Calculated properties

Zr2SSe2Te in Cm, sheet, 1 layer; r²SCAN+D3(BJ); average nearest-neighbor distance: 2.659 Å; vertical distance between the top and bottom atoms: 3.442 Å; unit-cell edge length a: 3.816 Å; lattice parameter b: 6.595 Å
Ta5Sb4 in I4/m, (001) slab, slab thickness = 5.3 Å; DFT (r2SCAN); average nearest-neighbor distance: 2.738 Å; vertical distance between the film's topmost and bottommost nuclei: 4.294 Å; minimum interatomic distance: 2.629 Å
YPt3As in I4mm, (100) slab, slab thickness = 4.0 Å; DFT (r2SCAN); average nearest-neighbor distance: 2.509 Å; vertical distance between the film's topmost and bottommost nuclei: 3.917 Å; minimum interatomic distance: 2.409 Å
Ir4CuGa3 in I4/mmm, (100) slab, slab thickness = 8.5 Å; DFT (r2SCAN); average nearest-neighbor distance: 2.540 Å; vertical distance between the film's topmost and bottommost nuclei: 6.768 Å; minimum interatomic distance: 2.504 Å